Calculated properties

According to r2SCAN+SOC, Zn2WZr5 [I4/mmm, #139] has a V/N of 19.5 Å³/atom.
According to DFT-HSE06, In3MnSr [Pm-3m, #221] (under uniaxial strain of +1% in the [001] direction) has a maximum local spin moment of 3.720 μ_B.
According to DFT-r2SCAN, Al3CoNb2 [Cmmm, #65] has a magnetic moment per atom of 0.28 μB per atom.
At the DFT-r2SCAN level, CrY2TeO8 [Cmmm, #65] shows an E_f of -2.50 eV/atom.
At the HSE12s level, ScLiAlSn [Pmmm] (on the lattice of ScAgAlSn) shows a DOS within ~0.2 eV of EF of 0.245 states/eV per atom, a mean carrier speed at the Fermi energy of 7.863 10⁵ m/s, an arithmetic mean of the Voigt and Reuss shear moduli of 49.07 GPa, an E_VRH of 114.9 GPa, a ν (Hill average) of 0.171 and a longitudinal sound velocity vl (polycrystalline) of 5.437 km/s.
According to PET-MAD-S 1.6 (machine-learned potential), PtW8 [I4/mmm, #139] has a V/N of 15.9 Å³/atom.
According to DFT-r2SCAN, double perovskite barium iron molybdate ((110) in-plane biaxial strain of -2.4%) has a density ρ of 6.816 g/cm³, an avg. NN distance rNN of 2.117 angstrom, a shortest Mo–X distance (X in the first shell) of 1.932 angstrom, a d_max from Mo to its first coordination shell of 1.950 angstrom and a relative change in the (110) interplanar spacing of 1.756 %.
At the HSE12s level, MnNi2 [P21/m] shows a computed bandgap of 0.00 eV.